HSE06 gives Pd on the Ge site ($\mathrm{Pd_{Ge}}$) in rutile GeO$_2$ (No. 136) (minimum-energy configuration at every charge state) (remark: the supercell may bias an open shell's anisotropy; not checked against measurements) a lowest principal value of the elastic dipole (positive if it expands the crystal) (charge -1, Fermi level at the valence band top) of 7.3 eV, a middle principal value of the elastic dipole (positive if it expands the crystal) (charge -1, Fermi level at the valence band top) of 13.8 eV and a highest principal value of the elastic dipole (positive if it expands the crystal) (charge -1, Fermi level at the valence band top) of 20.7 eV.
HSE06 ΔSCF on r2SCAN+rVV10 geometries predicts that an O atom (bonded to C and Ti) of intact adsorbed Ti(OMe)4 on bare α-Al2O3(0001) (coverage 0.73 per nm²) (remark: not checked against measurements) has a core-level O 1s binding-energy shift (relative to O bonded to C and Ti in gaseous Ti(OMe)4) of -0.51 eV.
rev-vdW-DF2 gives the reaction Ru(CH3)Cp(CO)2(g) + 2 HCHO(g) → Ru(s) + 3 C2H2(g) + 4 CO(g) + 3 H2(g) (remark: this method missed its lab check, putting depositions too far uphill) an electronic reaction energy of 9.30 eV, a reaction free energy with each gas at 1 bar (200 °C) of 3.62 eV, a reaction free energy with each gas at 1 bar (300 °C) of 2.62 eV and a reaction free energy with each gas at 1 bar (400 °C) of 1.62 eV.
binary-encounter-Bethe (BEB) theory on Hartree-Fock orbitals with an ωB97M-V threshold predicts that gaseous AsH2 (name: arsenic dihydride) (remark: this method missed its lab check) has a peak total electron-impact ionization cross section of 5.07 Å².